First-principles data

formula	space group	method	result	experimental value
Eu2AlF7	C2/m	DFT-PBE	magnetization M 1.40 Bohr magnetons per atom	-
NbBi	P4/nmm, #129	DFT-PBE	E_form -0.01 eV/atom	-
Ag2Fe2TeSe3	C2	DFT (r2SCAN)	maximum altermagnetic spin splitting 0.36 eV; average altermagnetic (AM) splitting of opposite-spin bands 0.075 eV; energy of the lowest non-altermagnetic order relative to the lowest altermagnetic order 63.8 meV per magnetic atom	-
LuAlO3	C2/c	DFT-PBE	ρ 6.60 g/cm³; decomposition energy (negative if stable) 44 meV per atom; atomisation energy per atom 6.63 eV/atom	LuAlO3 (Pnma): density 8.4 g/cm³ (298 K, Ce-activated)
Ni3SnN	Pm-3m, #221	r2SCAN+rVV10	ρ 8.96 g/cm³; atomisation energy per atom 4.65 eV/atom; total density of states (TDOS) at EF 0.714 per eV per atom	-
CeNi2Pt3	P6/mmm, #191	DFT-PBE	E_form -0.63 eV/atom	-
GdPdAs	P63mc	DFT (r2SCAN)	E_form -1.27 eV/atom	-
Sr(OH)Cl·H2O	Cm, #8	r2SCAN+rVV10	E_form -1.81 eV/atom	-